Calculated properties

amorphous SiO₂ with 4.1×10¹⁴ OH/cm², reaction Ru(PhEt)(Et-chd) → Ru(PhEt)* + Et-chd (Ru(PhEt)(Et-chd) = (1-ethyl-1,4-cyclohexadiene)(ethylbenzene)ruthenium) at a full inhibitor layer of trimethoxy(propyl)silane (bound by Si(nPr)(OMe)3 + H* → SiC5H13O2* + CH4O; 2.8 per nm²), 1.45 nm² slab cell, gas phase at 10 Pa / transition-state theory on optB88-vdW//r2SCAN+rVV10 (remark: not checked against measurements; crowded by its periodic images; from a constrained structure, not a true saddle; one patch of a glass that a learned potential made; the final products' energy is unknown; the slab has a lower form; with estimated vibrations) / log10 of the net rate per site in s⁻¹, ignoring competing reactions (150 °C): -62.7 / log10 of the net rate per site in s⁻¹, ignoring competing reactions (250 °C): -51.1 / log10 of the net rate per site in s⁻¹, ignoring competing reactions (350 °C): -43.2